Calculated properties

Within DFT (r2SCAN), the point defect Zn_{Pd} (12-fold site) in orthorhombic Pd₇SnP₂ (space group No. 69) (1 in 21) is found to have a cell parameter a of 5.714 Å, a length of lattice vector b of 5.658 Å, a lattice parameter c of 19.25 Å, an avg. dopant–NN distance (12 neighbors) of 2.840 Å and a per-atom volume change ΔV/V0 of 0.184 %.
tetragonal VCo₂Ga₃ (space group No. 123) was studied in DFT (r2SCAN), where its elastic modulus C33 equals 227.9 GPa, its elastic modulus C44 equals 130.4 GPa, its Poisson's ratio (Voigt–Reuss–Hill average) equals 0.296, its longitudinal acoustic velocity (polycrystalline average) equals 5.948 km/s, its transverse wave speed cT in a polycrystalline solid equals 3.200 km/s and its Debye temperature derived from elastic moduli equals 461.1 K.
Within DFT (r2SCAN), the (11-20) surface of Ir2Cu3Al3 (space group P3m1) (4.2 Å film) is found to have a calculated band-gap energy of 0.0 eV.
The neutral point defect V_{Rb} (next to 6 O and 3 Pt) in monoclinic Rb₂PdPtO₄ (space group No. 6) (32-atom cell) was studied in AM05 (remark: doubtful: the average over energy may be far from the value at the Fermi level itself, and can even change the other way), where its average DOS within approximately ±0.4 eV of the Fermi level equals 0.768 states/eV per atom.
monoclinic Pt₂Pd₃Zn₂ (space group No. 12) was studied in DFT (r2SCAN), where its cell volume per atom equals 15 Å3/atom.
triclinic Li₂Ga₂S₂TeSe (space group No. 1) was studied in B3LYP+SOC, where its calculated band-gap energy equals 3.5 eV.
Within DFT (LDA), the point defect Zn_{Mg} (site 1 of 5) in tetragonal Mg₁₂In₃Bi (space group No. 123) (1 in 24) (remark: doubtful) is found to have an average DOS within approximately ±0.4 eV of the Fermi level of 0.360 states/eV per atom.
Within hybrid DFT (HSE06), In substituting for Ge (site 2 of 2) in La5Ge2Sb (space group Fmmm) (1 in 8) is found to have an average DOS within approximately ±0.4 eV of the Fermi level of 0.881 states/eV per atom.
Within hybrid DFT (HSE06), the (001) surface of Pd8CuGe2 (space group Immm) (17.2 Å film) is found to have a work function Φ of 4.9 eV.
Within DFT-PBEsol, the (100) monoclinic RhAgTe₄ surface (space group No. 10) (10.2 Å film) is found to have a work function Φ of 5.0 eV.
The neutral point defect Se_{Pb} (next to 4 S and 2 Te) in monoclinic Pb₈S₅SeTe₂ (space group No. 10) (32-atom cell, from the pure elements) was studied in vdW-DF (remark: doubtful: it includes the strain energy of another functional's geometry), where its E_form equals 2.4 eV.
Within DFT (LDA), the neutral point defect V_{O} (site 3 of 5) in triclinic Fe₉O₁₀ (space group No. 2) (38-atom cell, Fe-rich) (remark: not the ground state; doubtful: it includes the strain energy of another functional's geometry) is found to have an E_form of 1.2 eV.